{"compound": "BaCuCl3", "space_group": "Cmcm", "method": "r2SCAN+rVV10", "volume [Å³/atom]": 25.1}
{"compound": "Y₃SiO", "space_group": "Pnma", "method": "r2SCAN meta-GGA", "modulus of rigidity (G) [GPa]": 56, "E [GPa]": 139}
{"compound": "AgCuIn₂Te₂Se₂", "space_group": "C2", "method": "r2SCAN+rVV10", "phononic thermal conductivity κph parallel to the crystallographic a axis at 300 K from the BTE at the r2SCAN level [W/(m·K)]": 2.11, "lattice thermal conductivity along the b axis at 300 K (BTE, r2SCAN) [W/(m·K)]": 1.82, "c-axis lattice thermal conductivity at 300 K from the Boltzmann transport equation with r2SCAN [W/(m·K)]": 2.28, "phonon mean-free-path at a normalised accumulated thermal conductivity of 0.5 at 300 K (Peierls–Boltzmann equation, r²SCAN) [nm]": 75.7, "direction-averaged phonon thermal conductivity of the isotopically pure crystal at 300 K from the Boltzmann transport equation with r2SCAN [W/(m·K)]": 2.08, "four-phonon scattering fraction for heat-carrying modes at 300 K from the Boltzmann transport equation with r2SCAN [%]": 25.9}
{"compound": "wolframite indium tantalate", "space_group": "P2/c", "system": "start: r²SCAN", "method": "GW (G₀W₀@r2SCAN)", "computed band gap [eV]": 5.76}
{"compound": "Zr₂Nb₂C₃", "space_group": "P4/mmm", "method": "r2SCAN meta-GGA", "density ρ [g/cm³]": 7.00, "energy relative to competing phases [meV/atom]": 208, "crystal binding energy relative to isolated atoms [eV/atom]": 7.34, "density of states at the Fermi level [per eV per atom]": 0.72}
{"compound": "Zr₄Ir₂N", "space_group": "Fd3̄m", "method": "r2SCAN, from the Fermi surface", "average Drude plasma frequency [eV]": 2.15}
{"compound": "PrPd₂Sn₄", "space_group": "Cmcm", "system": "(110) surface plane", "method": "r2SCAN+rVV10", "workfunction [eV]": 4.37}
{"compound": "AlGeTe", "space_group": "R3̄m", "method": "r2SCAN+D4", "density ρ [g/cm³]": 4.45, "energy relative to competing phases [meV/atom]": -36}